Formula, Space group, Case, Functional, Density of states N(E) averaged over approximately E_F ± 0.2 eV [states/eV per atom]
Pd-Ni-Ag-In compound Pd2Ni2AgIn5, No. 156, "(11-20) surface plane, 4.4 Å thick layer", DFT-r2SCAN, 0.578
La-Ag compound La5Ag4, No. 12, -, rMS-RPBEl, 1.234